Simulation summary

Q: What does vdW-DF2 give for CF2 adsorbed on bare Pd(111) (coverage 0.95 per nm², intact)?
A: The shortest bond from adsorbate C to surface Pd is 2.06 angstrom.